{"formula": "gas-phase dissociative ionization e⁻ + Hf(EtCp)(NMe2)2 → Hf(EtCp)(NMe2) + NMe2⁺ (rearranged) + 2 e⁻", "xc": "r2SCAN-D4//ωB97X-D3(BJ)", "remark": "not checked against measurements", "thermochemical threshold energy at 0 K [eV]": 9.93}
{"formula": "gas-phase dissociative ionization e⁻ + Si(NMe2)(OMe) → Si(OMe) + NMe2⁺ (rearranged) + 2 e⁻", "xc": "ωB97M-V//ωB97X-D3(BJ)", "remark": "not checked against measurements", "thermochemical threshold energy at 0 K [eV]": 9.76}